| formula | system | method | remark | result |
|---|---|---|---|---|
| CHCCHCHCC adsorbed on Rh(100) | - | rev-vdW-DF2 | - | net Bader charge on the adsorbate -0.87 e; work function change on adsorption (one adsorbate per 1.16 nm²) -0.49 eV; highest harmonic wavenumber of the adsorbate 3031 cm-1 |
| H-precovered Ir(211) (9.1 H per nm²) with adsorbed H2 | surface cell area 1.09 nm² | rev-vdW-DF2 | - | net Bader charge on the adsorbate -0.01 e; work function change on adsorption -0.02 eV; highest harmonic wavenumber of the adsorbate 4251 cm-1 |
| CO adsorbed on bare Ru(10-10) | coverage 1.09 per nm², intact | r2SCAN+rVV10 | - | net Bader charge on the adsorbate -0.26 e; work function change on adsorption 0.38 eV |
| CH3 on Si-terminated CoSi2(111) with 0.7 iPr-DAD nm⁻² preadsorbed | 1.49 nm² cell, iPr-dad: 1,4-diisopropyl-1,4-diazabutadiene | rev-vdW-DF2 | - | net Bader charge on the adsorbate -0.62 e; work function change on adsorption -0.08 eV; highest harmonic wavenumber of the adsorbate 3013 cm-1 |
| NO on C6H6/Mo(110) at a precoverage of 1.7 C6H6/nm² | surface cell area 1.75 nm² | rev-vdW-DF2 | - | net Bader charge on the adsorbate -1.46 e; work function change on adsorption 0.08 eV; highest harmonic wavenumber of the adsorbate 663 cm-1 |
| AlH3(N(CH3)3) adsorbed on Al-terminated θ-CuAl2(001) precovered with 0.5 iPr-amd per nm² | 1.83 nm² cell, iPr-amd: N,N'-diisopropylacetamidinate | rev-vdW-DF2 | - | net Bader charge on the adsorbate -0.73 e; work function change on adsorption -0.64 eV; highest harmonic wavenumber of the adsorbate 3043 cm-1 |
| Ru(EtCp) adsorbed on Al/Ru-terminated RuAl(110) | - | rev-vdW-DF2 | - | net Bader charge on the adsorbate -0.37 e; work function change on adsorption (one adsorbate per 1.01 nm²) -0.90 eV; highest harmonic wavenumber of the adsorbate 3154 cm-1 |
| CO adsorbed on F-terminated Si(111), with one F on each top Si atom | undissociated, 0.87 molecules/nm² | r2SCAN+rVV10 | an idealized termination | net Bader charge on the adsorbate 0.00 e; vacuum level shift on adsorption 0.01 eV |